Calculated properties

crystal, space group, experimental value, theory, remark, crystal density [g cm⁻³]
monoclinic Ag5TeS6, "C2/m, monoclinic", -, r²SCAN, elastically unstable, 6.14
Ta5Se8, C2/m, -, r²SCAN, -, 9.22
trigonal AgRuTaO6, "P312, trigonal", -, r²SCAN, elastically unstable, 7.33
tetragonal Ni7SnAs2, "I4/mmm, tetragonal", -, r²SCAN, -, 8.71
monoclinic CoGeAsO6, "C2/c, monoclinic", -, r²SCAN+U, -, 5.83
monoclinic C6H8N2O4S, "P21/m, monoclinic", -, r²SCAN+rVV10, -, 1.64
orthorhombic NH4CdCl3, "Pnma, orthorhombic", "density 2.93 g/cm³ (orthorhombic, 298 K)", r²SCAN+rVV10, -, 3.01
monoclinic C14H8MnN8, "C2/c, monoclinic", -, r²SCAN+rVV10, -, 1.62
trigonal Rb2LiMnCl6, "P-3m1, trigonal", -, r²SCAN+U+rVV10, -, 3.02
rhombohedral In4Sn2Bi, "R-3m, rhombohedral", -, r²SCAN, -, 7.77
rhombohedral SrIn2As2O7, "R32, rhombohedral", -, r²SCAN, -, 4.26
MgPtNbO6, P42nm, -, r²SCAN, -, 6.74
Fe8Ir, I4/mmm, -, r²SCAN, -, 9.67
YCo3Al2, P6/mmm, -, r²SCAN, -, 6.00
tetragonal Cs3SrCu2(SCN)7, "I-42m, tetragonal", Cs3SrCu2(SCN)7 (tetragonal): density 2.882 g/cm³ (single crystal), r²SCAN, -, 2.89
rhombohedral Ba2Ca(BO3)2, "R-3m, rhombohedral", -, r²SCAN, -, 4.72
monoclinic Ba2MnZrS6, "P21/c, monoclinic", -, r²SCAN, -, 4.41
ScSnF5, C2/c, -, r²SCAN, -, 3.81
Sc2MgZr4, Cmmm, -, r²SCAN, -, 4.76
IrGa3, P42/mnm, -, r²SCAN, -, 9.49
D019 Fe3Ga, -, -, r²SCAN, -, 8.07
CaW2O2(PO4)2, Fddd, -, r²SCAN+U, -, 5.81
rhombohedral Ba4O3, "R-3m, rhombohedral", -, r²SCAN+rVV10, elastically unstable, 5.50
UNiSb2, P4/nmm, -, r²SCAN, -, 10